crystal & case & theory & remark & infrared intensity (per cell, field normal to the surface) [km/mol] \\
\hline
α-cristobalite SiO2(101) slab bearing 4.9 single silanols (≡Si-OH) per square nanometer of surface & band of the symmetric C-H stretch of CH3 bonded to N (5 modes per cell) at the reacting site after the step Zr-O-H* + Hf(NMe2)4 → Zr-O-Hf(NMe2)3* + HNMe2 (earlier: ZrCl4 binds at O-H and loses Cl as HCl, then H2O replaces the grafted group's Cl with OH, releasing HCl (three times)), cell area 1.6 nm² & rev-vdW-DF2 & not checked against measurements; the product may have lower forms & 180 \\